First-principles data

When monoclinic Ga2Al3As2Sb2P in Cm is calculated with HSE06 (remark: doubtful: it includes the strain energy of another functional's geometry), the energy of mixing ΔE_mix (reference states: Ga2Al3As2Sb3 and Ga2Al3As2P3, both in space group Cm) is 23.58 meV/atom.